Calculated properties

When a Ta atom (bonded to 4 N, and to Ru of the surface) of intact adsorbed Ta(NtBu)(NEt2)3 on bare Ru(0001) surface (adsorbate coverage of 0.63 per nm²) is calculated with r2SCAN ΔSCF on r2SCAN+rVV10 geometries (remark: its lab check passed, but had no case like this; its calibration, in a metal, may not carry over; less sure for a transition metal in a compound), the core-level Ta 4f7/2 binding energy (from the Fermi level, calibrated to one measured line) is 23.52 eV.
When a Ta atom (in C16H40N4Ta; bonded to 4 N, and to O of the surface) of reacted Ta(NtBu)(NEt2)3 (turned into C16H40N4Ta (with H from the slab, on O)) on hydroxylated monoclinic HfO$_2$ ($\bar{1}$11) facet with 2.3 terminal OH and 2.3 μ-OH groups per nm² (adsorbate coverage of 0.57 per nm²) is calculated with HSE06 ΔSCF on r2SCAN+rVV10 geometries (remark: its lab check passed, but had no case like this; its calibration, in a metal, may not carry over; other products may be lower; less sure for a transition metal in a compound), the core-level Ta 4f7/2 binding energy (from the vacuum level of the adsorbate-free surface, calibrated to one measured line) is 29.16 eV.
We ran PBEsol ΔSCF on r2SCAN+rVV10 geometries on a surface Ta atom (bonded to 5 O, and to N of the adsorbate; 3.7 Å below the adsorbate-free surface's top heavy atom) beside the adsorbed product of the step O-Ti(NMe2)3* + H2O → O-Ti(NMe2)2(OH)* + HNMe2 (earlier: Ti(NMe2)4 binds at O-H and loses NMe2 as HNMe2) on amorphous Ta$_2$O$_5$ bearing 4.7 OH groups per square nanometer (adsorbate coverage of 0.79 per nm²) (remark: its lab check passed, but had no case like this; one small patch, and a learned potential made the glass; the surface is metastable, as it has a lower form; its calibration, in a metal, may not carry over; the product may have lower forms; less sure for a transition metal in a compound) and found that its core-level Ta 4f7/2 binding energy (from the vacuum level of the adsorbate-free surface, calibrated to one measured line) is 30.14 eV.
We ran PBEsol ΔSCF on r2SCAN+rVV10 geometries on a surface Ta atom (bonded to 5 N, and to O of the adsorbate; 0.4 Å below the adsorbate-free surface's top heavy atom) beside reacted SiMe3(OMe) (split into C3H9Si (on N) and CH3O (on Ta)) on structurally distorted (100)-oriented cubic TaN with a bare surface (adsorbate coverage of 0.65 per nm²) (remark: its lab check passed, but had no case like this; the thin slab distorts; the surface is metastable, as it has a lower form; the slab is probably too thin, so it may be 0.4 eV off; its calibration, in a metal, may not carry over; other products may be lower) and found that its core-level Ta 4f7/2 binding energy (from the Fermi level, calibrated to one measured line) is 24.00 eV.